DFT results

Formula; Space group; Functional; Volume [Å³/atom]
SrSc2Se4; Pnma; r2SCAN+rVV10; 24.8